Computed values

formula; space group; system; functional; stiffness of the softest long-wavelength acoustic wave (at 20% tensile strain) [GPa]
TeZn; F-43m; in tension along [110], other stresses relaxed; DFT-r2SCAN; 3.4